* Au1 In1 Te2 [Pna2₁]: r²SCAN+rVV10 ρ_calc 7.19 g/cm3, cohesive energy of the solid 3.10 eV per atom, total density of states (TDOS) at EF 0.003 per eV per atom
* double perovskite Ca₂MnWO₆: r2SCAN ΔHf -2.79 eV per atom
* As2 S2 Se1 [P2₁/c]: r²SCAN+rVV10 ρ_calc 3.96 g/cm3, E_hull (compound itself excluded from the hull) 13 meV/atom, cohesive energy of the solid 3.15 eV per atom
* SrTa₂O₆ (strontium metatantalate) [P4/mmm]: r²SCAN, of the electrons alone n 2.171, birefringence Δn 0.011